Task: estimate the r2SCAN meta-GGA result for the a-ZrO2/SiGe interface (remark: a learned potential made the glass; this method failed its lab check).
Answer: density ρ of the insulating film 5.262 g/cm^3 and optical dielectric constant of the insulator 4.525

Q: What does r²SCAN+rVV10 give for Pm-3m LaCd(110) on Imma Ca3GeO(121)?
A: The shortest nearest-neighbor distance across the interface is 2.95 angstrom and the interface dipole potential step ΔV is 1.38 eV.

Q: What does r²SCAN+rVV10 with HSE06 band edges give for cubic GaAs (110) on top of hexagonal WSe2 (0001)?
A: The VBM of GaAs relative to WSe2 is -0.07 eV and the CBM of GaAs relative to WSe2 is -0.18 eV.

Q: What does r²SCAN+rVV10 give for tetragonal CuGaTe2 (110) on top of cubic AlSb (110) (remark: this method missed its lab check)?
A: The CBM of CuGaTe2 relative to AlSb is -0.39 eV.

Q: What does r2SCAN meta-GGA give for Mg on SiGe(110)?
A: The interfacial energy per unit area (γ_int) is 0.50 J/m^2.

Task: estimate the r²SCAN+rVV10 result for a hexagonal PtSb (10-10)/cubic RuSi (110) junction.
Answer: shortest nearest-neighbor distance across the interface 2.37 angstrom and interface dipole potential step ΔV -0.52 eV

Task: estimate the HSE06+SOC result for the junction between Hg0.125Mg0.875S0.1875Se0.5Te0.3125 and CdSe on ZnTe(001).
Answer: CBM of CdSe relative to Hg0.125Mg0.875S0.1875Se0.5Te0.3125 -0.692 eV, VBM of Hg0.125Mg0.875S0.1875Se0.5Te0.3125 relative to CdSe -0.108 eV, computed Eg(Hg0.125Mg0.875S0.1875Se0.5Te0.3125) 2.181 eV and computed Eg(CdSe) 1.381 eV

Q: What does r²SCAN+rVV10 give for a monoclinic PbTi3O7 (101)/hexagonal LaBr3 (10-10) junction?
A: The work of interfacial separation is 0.48 J/m^2, the shortest nearest-neighbor distance across the interface is 2.29 angstrom and the interface dipole potential step ΔV is -0.94 eV.

Task: estimate the r²SCAN with HSE06 band edges result for the LaSi2–diamond (110) interface (remark: this method failed its lab check).
Answer: n-SBH 4.12 eV and p-SBH 1.18 eV

Task: estimate the r²SCAN+rVV10 result for F-43m AgI(110) on Pmn21 AgCd2GaS4(100).
Answer: work of interfacial separation 0.31 J/m^2, shortest nearest-neighbor distance across the interface 2.46 angstrom and interface dipole potential step ΔV 0.38 eV

Task: estimate the r²SCAN with HSE06 band edges result for GdB2 on GaN(10-10) (remark: this method failed its lab check; 4f levels left out).
Answer: n-SBH 0.85 eV and p-SBH 2.30 eV

Q: What does r2SCAN meta-GGA give for the Si0.75Ge0.25/Si(001) heterostructure with an interfacial Ge or Si atom replaced by S (0.84 × 10¹⁴ atoms per square centimeter) (remark: the alloy is an ordered stand-in)?
A: The segregation energy relative to bulk silicon is -0.09 eV and the E_seg (relative to bulk Si0.75Ge0.25) is 0.02 eV.